{"formula": "CdHg3ZnTe5", "sg": "Imm2", "case": "at a pressure of 2 GPa", "xc": "hybrid DFT (HSE06)", "calculated E_gap [eV]": 0.73}